Crystal & Symmetry & System & Theory & Remark & Surface energy per unit area [J m-2] \\
\hline
BaAl3Si & I4mm & (103) surface & r2SCAN & - & 0.67 \\
K2Se3 & Cmc21 & (001) surface & r2SCAN & - & 0.19 \\
CuHg2AlS4(101) slab & #82 & - & r2SCAN & perhaps lowered by a distortion & 0.48 \\
Fe6Ga(110) slab & #12 & - & r2SCAN & - & 2.35 \\
Mg2BeN2 & I4/mmm & (110) surface & r2SCAN & - & 0.81 \\
Cr2Se3 (chromium(III) selenide) & #163 & (2-1-11) surface & r2SCAN & - & 0.75 \\
Ni2GeP(120) slab & #57 & spin-paired calculation & r2SCAN & - & 1.32 \\
ZrNi2Al5 & I4/mmm & (114) surface, no spin & r2SCAN & - & 1.76 \\
CdGaSbTe & R3m & (01-18) surface & r2SCAN+rVV10 & - & 0.49 \\
davidlloydite (Zn3(AsO4)2·4H2O) & - & (10-1) surface & r2SCAN+rVV10 & - & 0.65 \\
Ti8O13(10-11) slab & #148 & - & r2SCAN & - & 0.95 \\
C6N4 (tetracyanoethylene) & #14 & (10-2) surface & r2SCAN+D4 & - & 0.10 \\
RbYMnWO6(001) slab & #4 & - & r2SCAN+U & - & 0.43 \\
CaSc4O6(131) slab & #12 & - & r2SCAN & - & 1.03 \\
YP5 (yttrium pentaphosphide) & #11 & (120) surface & r2SCAN & - & 0.83 \\
RuTaO4(100) slab & #65 & - & r2SCAN & - & 0.77 \\